DFT results

DFT-HSE06 predicts that GaAl4N2P3 (R3m) has a calculated minimum direct band gap of 0.455 eV.
DFT (LDA) gives HgMg2S3 (P3m1) a calculated E_gap of 1.08 eV.